Computed values

We ran r2SCAN on HSE06 geometries on the V_B defect in c-boron nitride (charge 0, spin 3/2, about Td symmetry, nucleus: B with 4 N at 1.56 Å, 2.97 Å from the atom with the most spin, mean of 6 alike) and found that its C_Q(¹¹B) is -0.03 MHz and its integrated spin magnetization in the atom's Voronoi volume is -0.001 electrons.